DFT results

We ran r²SCAN+D3(BJ)-ATM on a (1 0 0) slab of Y2InSn2 [P4/mbm, #127] (film 15.4 angstroms in thickness) (remark: doubtful) and found that its density of electronic states g(E) within roughly 0.2 eV on either side of the Fermi level is 0.407 states/eV per atom.
We ran GGA-PBEsol on Ga substituting for Al (14-fold site) in PtNi2Al3 [P4/mmm] (1 in 12) and found that its substitutional energy is 0.52 eV.
We ran r²SCAN on a vanadium substitutional on Ti in C54 titanium disilicide (1/12 substitution) and found that its density of electronic states g(E) within roughly 0.4 eV on either side of the Fermi level is 0.332 states/eV per atom.
When a (10-10) slab of Cs2ScCoBr6 [P-3m1, #164] (film 13.1 angstroms in thickness) is calculated with DFT-LDA, the VBM depth below vacuum is 3.25 eV.
We ran HSE on Ni substituting for Cu (site 1 of 3) in Cu5In [Cmmm] (1 in 30) and found that its substitutional energy is -0.05 eV.
We ran r²SCAN+SOC on a (0 0 1) slab of InBr2 (indium dibromide) [Pnna, #52] (film 5.2 angstroms in thickness) and found that its conduction band minimum below the vacuum level is 3.42 eV.
We ran BEEF-vdW on a (11-20) slab of InAlTe2 [R3m, #160] (film 10.1 angstroms in thickness) and found that its conduction band minimum below the vacuum level is 4.53 eV.
We ran GGA-PBEsol on Br substituting for O (site 1 of 3) in YCrO4F [C2/m] (1 in 16) and found that its substitutional energy is 2.36 eV.
We ran HSE on a Ti substitutional on Zr in Zr2ZnN [R-3m, #166] (1/14 substitution) and found that its substitutional energy is 0.04 eV.
When RbK3Ag2Sb2 [Pm, #6] is calculated with r²SCAN, the lattice parameter a is 6.635 Å, the unit-cell edge length b is 6.324 Å and the lattice constant c is 6.911 Å.
We ran GGA-PBEsol on the (100) surface of Cd2STe [Pmn21] (8.7 Å film) and found that its VBM depth below vacuum is 5.61 eV.
When the (001) surface of Ba3Pd4Zn4 [I-43m] (7.9 Å film) is calculated with HSE, the calculated band gap is 0.00 eV.